crystal, space group, functional, result
AgVO2(OH)2, C2/c, r2SCAN+rVV10, formation enthalpy -1.5 eV/atom
Y2Ni2O7, Fd-3m, r²SCAN, net magnetization 0.0 μB/atom